Simulation summary

At the PBEsol level, a (100) film of Ta2NbAl2 (about 14 Å thick (on the ordered crystal's own axes), with In for the outermost Al) shows a DOS within ~0.2 eV of E_F of 0.575 states/eV per atom.

According to HSE06, Zn incorporated on the Al sublattice (next to 6 Al, 2 Nb, 2 Ti and 2 W) in TiNbWAl5 (space group P4/mmm) (substituted fraction x = 1/20) has a DOS within ~0.4 eV of E_F of 0.357 states/eV per atom.

According to PET-OMAD-S (machine-learned potential), a neutral vacant Y site (site 2 of 2) in Y2Au2Sn (space group P42/mnm) (40-atom simulation cell, with respect to the elemental phases) has a ΔE_f of 3.01 eV.

According to DD-r²SCANH, Hg incorporated on the Ga sublattice (site 2 of 4) in Ga4Al4TeSe7 (space group P3m1) (substituted fraction x = 1/16) has a calculated E_gap (HOMO-LUMO) of 0.000 eV.

At the HSE06 level, the Ta6Ru5Rh(100) surface (space group C2/m) (12.5 Å thin film) shows a work function φ of 4.55 eV.

At the PBEsol level, Y4N2S2Se (space group C2/m) (remark: without LO-TO splitting) shows a highest phonon wavenumber at q = 0 (without LO–TO splitting) of 646 cm^-1.

According to r2SCAN, Zr3Ga5 (space group Cmcm) has a DOS within ~0.4 eV of E_F of 0.358 states/eV per atom.

At the BEEF-vdW level, the ZrPd2Sb(10-10) surface (space group P63/mmc) (11.5 Å thin film) shows a DOS within ~0.2 eV of E_F of 0.459 states/eV per atom.